{"formula": "clean (100) surface of germanium with p(2×2) ordering of buckled dimers", "case": "surface Ge atom (bonded to 3 Ge, and to O of the adsorbate; 0.6 Å below the adsorbate-free surface's top heavy atom) beside intact adsorbed iPrOH, adsorbate coverage of 0.78 per nm²", "xc": "r2SCAN on r2SCAN+rVV10 geometries", "Bader charge of Ge (ground state) [e]": 0.27, "Bader charge of Ge (with the core hole, counting its charge) [e]": 0.07}